SeS (selenium monosulfide) [C2, no. 5] by r²SCAN+rVV10 → rate of change of the band gap with pressure 91.0 meV/GPa, theoretical slope of Eg versus the natural logarithm of volume -1.00 eV, bulk modulus 11.0 GPa
LaPtZnGa2 [Imm2, no. 44] by r2SCAN → La 5d PDOS at EF (states/eV/La atom) 0.72, La 4f PDOS at EF (states/eV/La atom) 0.097, Pt 5d PDOS at EF (states/eV/Pt atom) 0.25, Zn 3d PDOS at EF (states/eV/Zn atom) 0.012, Ga 4s PDOS at EF (states/eV/Ga atom) 0.042, Ga 4p PDOS at EF (states/eV/Ga atom) 0.35
inverse perovskite Dy3InN by r2SCAN → free-carrier plasma frequency 3.29 eV, RMS Fermi velocity 5.04 ×10⁵ m/s, figure of merit ρ0λ 22.9 ×10⁻¹⁶ Ω m²
Ca4AgZn3 [R-3m] by r2SCAN → shortest Ca–Zn distance 3.12 Å, shortest Ca–Ag distance 3.17 Å
La2PtGa3 [Pmm2, no. 25] by r2SCAN → width of the hyperbolic frequency range 0.00 eV, ⟨ε2^inter⟩ (800–2500 nm) 37
Ba2Pd6Bi [C2/m, no. 12] by r2SCAN → imaginary part of the interband dielectric function at 0.5 eV 45, imaginary part of the interband dielectric function at 0.75 eV 28, imaginary part of the interband dielectric function at 1 eV 22, imaginary part of the interband dielectric function at 1.25 eV 21, imaginary part of the interband dielectric function at 1.5 eV 17, imaginary part of the interband dielectric function at 2 eV 13
Ba2Sc2Sb2As [I4/mmm, no. 139] by r²SCAN+rVV10 → reflectivity (450 nm) 41 %, reflectivity (550 nm) 38 %, reflectivity (633 nm) 37 %, reflectivity (650 nm) 37 %
double perovskite La2MgGeO6 by r2SCAN → splitting of the top two valence bands 0.12 eV
C15H16INO [P-1] by r²SCAN+rVV10 → electron effective mass at 4° from the a axis 1.1 mₑ, effective electron mass at 4° to the b* axis 5.8 mₑ
Ba2RuPtGa6 [R-3m, no. 166] by r2SCAN (remark: metallic, and in good metals electrons carry most of the heat) → bulk modulus divided by modulus of rigidity 2.06, vl 4.19 km/s, transverse sound velocity 2.27 km/s, Debye-averaged speed of sound 2.54 km/s, ΘD 268 K, κ_min 0.61 W/m·K
CsRbCu2Se2 [P21/m, no. 11] by r²SCAN+rVV10 → m*h,b 0.23 mₑ, hole effective mass along the c axis 8.0 mₑ
Ta5Ni4As4 [I4/m, no. 87] by r2SCAN → stiffness matrix element C11 310 GPa, stiffness matrix element C12 161 GPa, stiffness matrix element C13 162 GPa, stiffness matrix element C33 318 GPa, stiffness matrix element C44 104 GPa, stiffness matrix element C66 93.0 GPa
RbTlPbF4 [I4mm] by r²SCAN + spin-orbit coupling → valence-band spin splitting Δv 13 meV, linear-in-k valence-band spin-splitting parameter 0.19 eV Å, spin-orbit-induced spin splitting in the conduction band 56 meV
Hf2ZrPt4Sb4 [I-42m, no. 121] by r2SCAN → n-type DOS effective mass 0.84 mₑ, 300 K effective density of conduction-band states NC 1.9e+19 cm⁻³, energy offset of the second conduction band from the first 0.05 eV, mh* 0.57 mₑ, valence band DOS mass 2.1 mₑ, hole effective density of states (Nv) at 300 K 7.4e+19 cm⁻³
Pd5AuP [P4/mmm] by r2SCAN → stiffness matrix element C11 230 GPa, stiffness matrix element C12 169 GPa, stiffness matrix element C13 127 GPa, stiffness matrix element C33 254 GPa, stiffness matrix element C44 41.4 GPa, stiffness matrix element C66 90.9 GPa
Y3Ni [Pnma, no. 62] by r2SCAN → magnetisation μ0M 0.079 T, spin polarization at the Fermi level 3 %